Compound  Case  Functional  Remark  E_ads of the molecule (negative = bound) [eV]
a-HfO2 with an OH site density of 6.7 sites/nm²  (cyclopentadienyl)tris(dimethylamido)hafnium adsorbed on a full inhibitor layer of butyltrihydroxysilane (bound by Si(nBu)(OH)3 + OH* → SiC4H11O3* + H2O; 4.2 per nm²), 1.19 nm² of surface per supercell  r²SCAN+rVV10  not checked against measurements; one patch of a glass that a learned potential made; the reference layer relaxed to a lower form  -0.79
a-SiO2 with an OH site density of 4.1 sites/nm²  bis(cyclopentadienyl)ruthenium adsorbed on a full inhibitor layer of bis(dimethylamino)dimethylsilane (bound by SiMe2(NMe2)2 + H* → SiC4H12N* + C2H7N; 2.1 per nm²), less one molecule per cell,, 1.45 nm² of surface per supercell  ωB97M-V//r²SCAN+rVV10  not checked against measurements; one patch of a glass that a learned potential made; the reference layer relaxed to a lower form; the slab has a lower form  -0.81
clean Ru(0001) surface  tetrakis(ethylmethylamido)hafnium adsorbed on a full inhibitor layer of butanal (bound by butanal → C4H7O* + ½ H2; 3.8 per nm²), 1.57 nm² of surface per supercell  optB88-vdW//r²SCAN+rVV10  not checked against measurements  -1.04
clean W(110) surface  MoOCl4 adsorbed on a full inhibitor layer of acetic acid (bound by AcOH → C2H3O2* + ½ H2; 7.4 per nm²), 1.48 nm² of surface per supercell  optB88-vdW//r²SCAN+rVV10  not checked against measurements; the adsorbed precursor is ionized, so this holds only at about one per cell  -2.08